First-principles data

Within r²SCAN+D4, orthorhombic germanium monosulfide is found to have an energy cost of exfoliation per unit area (ΔE_exf) of 26.9 meV Å⁻².
GeAsSe (No. 52) was studied in r²SCAN+rVV10, where its energy cost of exfoliation per unit area (ΔE_exf) equals 18.0 meV Å⁻².